Calculated properties

Mg substituting for Ru at the Σ5 (310)[001] symmetric tilt grain boundary in CsCl-type RuAl (one solute atom per 0.84 nm²) was studied in RPBE (remark: not checked against measurements), where its E_seg at the most stable segregation site, relative to a substitutional site in bulk RuAl (negative if bound) equals -1.07 eV.